We ran r²SCAN on Ti2CAs (space group R3m) and found that its phonon contribution to the basal-plane electrical resistivity at room temperature is 37.68 micro-ohm cm, its ρc (phonon-limited, 300 K) is 30.08 micro-ohm cm, its electron-phonon coupling constant λ is 0.693 and its mean free path of electrons at room temperature is 3.105 nm. We ran MACE-MPA-0 (machine-learned potential) on Mg2LaTaO6 (space group C2/m) and found that its wavenumber of the lowest-lying optical phonon at the Brillouin zone centre (negative if imaginary) is -131.7 cm-1.